{"formula": "SiO2(101) (α-cristobalite, 4.9 single silanols/nm²)", "case": "band of the C-N stretch of N bonded to C and Mo (mixed with the skeletal bend at C bonded to three C and N; Mo-N stretch of N bonded to C and Mo; one mode per cell) at the reacting site after the step O-H* + Mo(NtBu)2(NMe2)2 → O-Mo(NtBu)2(NMe2)* + HNMe2, slab model with a cell area of 1.6 nm²", "xc": "rev-vdW-DF2", "remark": "such values missed their lab check in r2SCAN+rVV10; the product may have lower forms", "harmonic normal-mode frequency [cm-1]": 1232}